Calculated properties

Crystal & Symmetry & Case & Functional & Remark & Result \\
\hline
polar Pca2_1 Hf$_{0.5}$Zr$_{0.5}$O$_2$(001) slab between the (110) faces of two tungsten electrodes shorted together & - & 8 cation planes thick, ordered alloy, bcc W strained to fit the film, abrupt single-domain model, polarization counted from cubic fluorite, with Sr in place of all the outermost cations and 1 O removed for each outermost cation at its top interface, polarized away from the top interface & LDA on r2SCAN+rVV10 geometries & the same calculation in HSE06 missed its lab check & electron barrier height for polarization directed away from the interface 0.75 eV; electron injection barrier at the electrode to which the polarization points 1.73 eV; hole barrier Φ$_h$ at the interface with negative bound polarization charge 3.25 eV; p-type SBH (polarization into the interface) 2.27 eV \\
indium-doped zinc blende Zn$_{0.67}$Mg$_{0.33}$O, 8.33% of cation sites, with vacancy compensation on 4.17% of cation sites & - & zero pressure, one Zn$_{26}$Mg$_{16}$In$_4$O$_{48}$ SQS & r2SCAN+rVV10 & not checked against measurements & unit-cell parameter a 4.582 Å \\
Ni$_3$Al & Pm$\bar{3}$m & bromine trapped by the aluminum vacancy, Br coordinated by 12 Ni & r2SCAN+rVV10 on rescaled r2SCAN geometries & not checked against measurements; run without spin, though r2SCAN would give the crystal moments; the small cell strains the interstitial, raising its energy & E$_b$ of interstitial Br to the vacancy (no ZPE, E$_b$ > 0 for attraction) 5.53 eV; Br–vacancy binding energy (relative to interstitial Br, positive for attraction, with r2SCAN ZPE correction) 5.56 eV \\
Al/Ir(100), single adatom at a close-packed step & - & - & transition-state theory on r2SCAN+rVV10 & this method missed its lab check on barriers; the prefactor is assumed, and may be tenfold off & Γ$_{ex}$ per path for step descent at 25 °C 8e-16 s⁻¹; Γ$_{ex}$ per path for step descent at 100 °C 3.4e-10 s⁻¹; Γ$_{ex}$ per path for step descent at 250 °C 0.00088 s⁻¹; Γ$_{ex}$ per path for step descent at 400 °C 3.2 s⁻¹ \\
amorphous In-Zn oxide (In:Zn = 1:3) & - & In atom (bonded to 4 O; to 5 O without the defect; 3.96 Å from the defect) at an O vacancy (charge +2; the missing O was bonded to 1 In and 3 Zn; nearest metals Zn at 2.3 Å, In at 2.3 Å, Zn at 2.6 Å, Zn at 2.7 Å and Zn at 2.7 Å) & HSE06 on r2SCAN geometries & such values missed their lab check, which had only other elements; a learned potential made the glass & ¹¹⁵In nuclear quadrupole coupling constant (C_Q) -287 MHz \\
initially clean rutile SnO$_2$(110) with 2.3 adsorbed HBr molecules per nm² & - & 1.29 nm² surface cell & r2SCAN+rVV10 & sensitive to the slab's thickness & mean net atomic charge (Bader) of added Br with 1 Sn neighbours -0.54 e; average Br–Sn bond length of added Br bonded to 1 Sn 2.553 Å \\
Si-I & - & Ba$_{Si}$ & DD-RSH-CAM & not converged with the cell's size; unreliable, as a larger cell changes the relaxation energy greatly & lattice reorganization energy λ (e⁻ capture, initial q = +1) 0.06 eV \\
reaction Al(N(CH3)2)2(Me-amd)* → Al(N(CH3)2)(Me-amd)* + N(CH3)2* on Al-terminated Ni2Al3(10-11) & - & Me-amd: N,N'-dimethylacetamidinate & RPBE//rev-vdW-DF2 & this method puts whole depositions too far uphill & ΔE of reaction with adsorbates at infinite separation -0.87 eV \\
Ge4Se3S & P-1 & Er on Ge's site, an ordered alloy, on the 2i site with 1 S + 2 Se neighbours at a mean 2.53 Å, in the growth that favours it most, with chemical potentials relative to the elements of -5.03 eV for Er and 0 eV for Ge & r2SCAN+rVV10 with HSE06 band edges + a hydrogenic model with r2SCAN's band mass & the guest's 4f shell is frozen; not checked against measurements & defect formation energy of the 0 charge state for E$_F$ at the valence band edge 2.09 eV \\
O vacancy with added F near the interface of monoclinic HfO$_2$(001) on amorphous SiO$_2$ & - & d$_{int}$ = 2.0 Å (in a-SiO$_2$, from interface #1) & HSE06 & one site in one model; this method missed its lab check & trap energy above the monoclinic HfO$_2$ valence band, +1/-1 transition 4.81 eV \\
interstitial metal atom, Mn, in a-SiN:H with hydrogen concentration of 20 at.% & - & charge q = 0, average of all cells & HSE06 on r2SCAN geometries & not checked against measurements; the glass is a bond-switching model; a lower path may be missing; the guest binds to a flaw of the glass in some cells & E$_m$ for migration 10 Å away from the lowest-energy site 2.59 eV \\
alpha-Al$_2$O$_3$ & R$\bar{3}$c & Re$_{Al}$, total spin moment of 2 μB in the +2 charge state and 3 μB in the +1 charge state & HISS & such values missed their lab check & Franck–Condon energy E$_{FC}$ in final charge state +2, from the ground-state geometry of initial charge state +1 1.18 eV; Huang-Rhys parameter for charge state +2, from the relaxed geometry of charge state +1 14; effective vibrational quantum ħΩ at charge +2 along the generalized coordinate Q between charge states +2 and +1 78 meV; Franck–Condon energy E$_{FC}$ in final charge state +1, from the ground-state geometry of initial charge state +2 1.29 eV; Huang-Rhys parameter for charge state +1, from the relaxed geometry of charge state +2 15; effective vibrational quantum ħΩ at charge +1 along the generalized coordinate Q between charge states +2 and +1 79 meV \\
HfS2 (P-3m1) with P on 1.04% of the S sites (3.1×10²⁰ cm⁻³) & - & 3D bulk layered phase, charge-neutral ordered dopants, undoped r2SCAN+rVV10 cell, 3m dopant site & r2SCAN+rVV10 & not checked against measurements & average bond length around P 2.572 Å; magnitude of the P off-centring from the lattice site 0.05 Å; magnetic moment per dopant atom 1 μB; mean nearest-neighbour distance at the substitution site in the pristine host 2.539 Å \\
CH3 adsorbed on Al-terminated γ-TiAl(110) precovered with 7.3 Br per nm² & - & 1.37 nm² cell & r2SCAN+rVV10//rev-vdW-DF2 & the same calculation in rev-vdW-DF2 missed its lab check on clean surfaces; the surface itself rearranges; an adsorbed state may be short-lived; the layer has a lower arrangement that the search missed; may include a further rebuilding of the surface; the slab's lower magnetic state isn't used & adsorption energy (negative values indicate binding) -2.16 eV \\
the first intermediate in the aqueous cleavage of the Si-C bond of SiF3-C6H5 (a cluster model of a low-k film, as made or after a plasma) by HF2⁻ & - & 3 further explicit waters, etchant at 1 mol/L, associative path; at this point: adduct & ωB97M-V/SMD//B3LYP-D4 & - & Si-C Wiberg bond order (bond to the leaving group) 0.73; IAO charge on the central Si atom 1.95 e; IAO charge on the leaving C -0.45 e \\
TMS-functionalized α-cristobalite SiO$_2$(101) with 2.4 O-TMS and 2.4 OH per nm² & - & Sn atom (in a molecule with no bond to the surface; bonded to 4 N) of intact adsorbed Sn(NMe2)4, adsorbed at an areal density of 0.61/nm² & r2SCAN on r2SCAN+rVV10 geometries & one of several forms of this termination; at best metastable, as a reacted form is lower & Bader atomic charge q(Sn) in the electronic ground state 2.08 e; net Bader charge of the core-ionized tin atom, core-hole charge included 2.27 e; number of electrons gained by the adsorbate on core-hole formation from Bader analysis, which overestimates the charge transfer 0.09 \\
S segregant at the N-terminated Ru(0001)/TiN(111) coincidence interface & - & A = 1.01 nm² per solute, coincidence lattice of 16:13 surface meshes, azimuthal rotation 13.9°, TiN strained by 0.3% and 0.3% & r²SCAN & not checked against measurements; an idealized interface, with no sites tried inside the TiN & solute binding energy at the most stable site relative to a substitutional site in bulk Ru, negative if bound -1.88 eV \\
wurtzite AlN & P6$_3$mc & (O$_{N}$–Ge$_{Al}$) defect complex, charge -1, spin 1/2, about C1 symmetry, nucleus: Al with 4 N at 1.85 to 1.90 Å, 3.14 Å from the atom with the most spin & DD-PBE0 on HSE06 geometries & this charge is never the stable one & e²qQ/h of ²⁷Al 3.50 MHz; net spin within the atom's Voronoi cell 0.004 electrons \\
six-coordinate site of α-AlF$_3$(01$\bar{1}$2) & - & reaction Al(dmae)3* → Al vacancy + Al(dmae)3(g) (dmae = 2-dimethylaminoethoxide) at a top Al atom (originally bonded to 6 F), 1.92 nm² surface cell & ωB97M-V//r2SCAN+rVV10 & not checked against measurements; a state may be metastable & etch product desorption energy 6.49 eV \\
atomic Ga on single-layer graphene (isolated adatom) & - & - & transition-state theory on rev-vdW-DF2 with r2SCAN+rVV10's prefactor & the same calculation in r2SCAN+rVV10 missed its lab check on barriers; only a scale, as the barrier is under 3 kT & Γ$_{hop}$ per path in the easiest direction at 100 °C 9.5e+10 s⁻¹; Γ$_{hop}$ per path in the easiest direction at 250 °C 2.1e+11 s⁻¹; Γ$_{hop}$ per path in the easiest direction at 400 °C 3.3e+11 s⁻¹ \\
amorphous oxide of In and Ga in the atomic ratio 1:2 & - & O atom (neighbours Ga at 1.86 Å (which has 3 O), Ga at 1.86 Å (5 O), In at 2.17 Å (5 O); 2.96 Å from the defect) at an O vacancy with one H 2.5 Å away (charge 0; as H on metal; the missing O was bonded to 1 In and 3 Ga; the metals nearest to the vacant site are Ga at 1.8 Å, Ga at 2.0 Å, Ga at 2.3 Å, In at 2.6 Å and Ga at 3.2 Å) & r²SCAN & a learned potential made the glass; this form is never the stable one in HSE06 & integrated s spin density within the atom's PAW sphere 0.005 electrons; l = 1 projected spin population in the atom's PAW augmentation sphere 0.033 electrons \\
Zr(CH3O)(MeCp)2 adsorbed on Al-terminated D023-ZrAl3(110) & - & - & rev-vdW-DF2 & some starts fell apart, so it may be short-lived & smallest bond length between Zr of the adsorbate and Al of the surface 2.93 Å; smallest bond length between O of the adsorbate and Al of the surface 1.90 Å; longest Zr-C bond length in the adsorbate 2.56 Å; r$_{max}$(C–C), adsorbate-internal bonds 1.50 Å; d_Zr–O of the adsorbed species 2.15 Å; d_C–O of the adsorbed species 1.43 Å \\
zinc blende AlN with B on 4.17% of the cation sites and Lu on 4.17% of the cation sites & - & stress-free, one quasi-random Al44B2Lu2N48 cell & LDA & not checked against measurements & unit-cell parameter a 4.341 Å \\
gas-phase protolysis Ti(N(CH3)2)3Cp + N2H4 → Ti(N(CH3)2)2(NH2NH)Cp + HN(CH3)2 & - & - & transition-state theory with Eckart tunneling on ωB97M-V//ωB97X-D3(BJ) & this method missed its lab check on rates & log10 k at 100 °C (high-pressure limit, k in cm³ molecule⁻¹ s⁻¹) -26.5; log10 k at 200 °C (high-pressure limit, k in cm³ molecule⁻¹ s⁻¹) -24.4; log10 k at 300 °C (high-pressure limit, k in cm³ molecule⁻¹ s⁻¹) -23.0; log10 k at 400 °C (high-pressure limit, k in cm³ molecule⁻¹ s⁻¹) -21.9 \\
hydroxylated hexagonal La$_2$O$_3$(0001) with a surface OH concentration of 10.0 × 10¹⁴ cm⁻² & - & surface O atom (bonded to 2 La, and to Ta of the adsorbate; level with the adsorbate-free surface's top heavy atom) beside the adsorbed product of the step O-Ta(NMe2)4* + H2O → O-Ta(NMe2)3(OH)* + HNMe2 (earlier: Ta(NMe2)5 binds at O-H and loses NMe2 as HNMe2), adsorbed at an areal density of 0.83/nm² & HSE06 ΔSCF on r2SCAN+rVV10 geometries & its lab check passed, but had no case like this; one of several forms of this termination; the surface is metastable, as it has a lower form; the product may have lower forms; a little less sure, as it converged slowly & O 1s binding energy (referenced to the vacuum level of the adsorbate-free surface, calibrated to one measured line) 532.75 eV \\
gaseous IrF3(NH2) & - & name: amidotrifluoroiridium & G0W0@ωB97X-D3(BJ)//ωB97X-D3(BJ) & not checked against measurements & binding energy of occupied level 19, counted from the highest, with levels of like energy grouped 17.3 eV; binding energy of occupied level 20, counted from the highest, with levels of like energy grouped 17.8 eV; binding energy of occupied level 21, counted from the highest, with levels of like energy grouped 18.0 eV; binding energy of occupied level 22, counted from the highest, with levels of like energy grouped 18.5 eV; binding energy of occupied level 23, counted from the highest, with levels of like energy grouped 18.7 eV; binding energy of occupied level 24, counted from the highest, with levels of like energy grouped 19.2 eV \\
amorphous In-Ga-Zn oxide (In:Ga:Zn = 3:2:1) & - & O atom (bonded to 1 In and 2 Ga at 1.81 to 2.27 Å), defect-free, quenched sample 6 & r²SCAN & such values missed their lab check; a learned potential made the glass & C_Q(¹⁷O) 4.65 MHz; η (EFG) 0.48 \\
the reaction CH3CH2I* → CH2CH2I* + H* on Ru(0001) precovered with 0.6 cymene per nm² & - & 1.59 nm² cell, cymene: p-cymene & RPBE//rev-vdW-DF2 & the saddle is mainly another motion than the bond's breaking; a reactant or product has no intact minimum; the clean surface's cell may differ in width; the clean surface's value is doubtful; further bonds break past the saddle & ΔE$_a$,app (covered − clean), with gas-phase reference states 0.19 eV \\
the gas-phase protolysis Sc(Me-amd)Cp2 + HCOOH → Sc(Me-amd)(HCOO)Cp + CpH & - & Me-amd: N,N'-dimethylacetamidinate & transition-state theory with Eckart tunneling on ωB97M-V//ωB97X-D3(BJ) & this method missed its lab check on rates & log10 k at 100 °C (high-pressure limit, k in cm³ molecule⁻¹ s⁻¹) -18.4; log10 k at 200 °C (high-pressure limit, k in cm³ molecule⁻¹ s⁻¹) -17.8; log10 k at 300 °C (high-pressure limit, k in cm³ molecule⁻¹ s⁻¹) -17.3; log10 k at 400 °C (high-pressure limit, k in cm³ molecule⁻¹ s⁻¹) -16.9 \\
Al$_2$Ti & Cmmm & randomly distributed substitutional Ti on Al sites, 9% of Al sites or 6.2 defects per 100 total sites, initial magnetic moments parallel, no phonons, isotropic average & PBEsol + Kubo-Greenwood & relaxed without spin & ρ$_0$↑ (↑ = spin parallel to the starting moments) 270 uOhm cm; single-spin-channel residual resistivity ρ$_0$ (spin antiparallel to the initial magnetisation) 260 uOhm cm \\
one bromine atom introduced into the amorphous WSi$_2$ structure & - & in one cell, at the most stable site, with nearby atoms W 2.55, W 2.59, Si 2.86, W 2.96 Å away, without zero-point energy & r²SCAN & not checked against measurements; a site's energy may be too low, if the glass itself settled; a most stable site has a host atom moved to another place, and a lower one may have been missed; a learned potential made the glass & energy of solution per solute atom at the most favorable site with respect to gas-phase Br$_2$ 1.50 eV \\
gas-phase ligand exchange Ta((CH3)3CN)(N(CH3)2)3 + SiH2Cl2 → Ta((CH3)3CN)(N(CH3)2)2Cl + SiH2ClN(CH3)2 & - & - & transition-state theory with Eckart tunneling on PBE0-D3(BJ)//ωB97X-D3(BJ) & not checked against measurements; overstated, as the saddle lies below the reactants & log10 k at 100 °C (high-pressure limit, k in cm³ molecule⁻¹ s⁻¹) -16.2; log10 k at 200 °C (high-pressure limit, k in cm³ molecule⁻¹ s⁻¹) -16.3; log10 k at 300 °C (high-pressure limit, k in cm³ molecule⁻¹ s⁻¹) -16.3; log10 k at 400 °C (high-pressure limit, k in cm³ molecule⁻¹ s⁻¹) -16.3 \\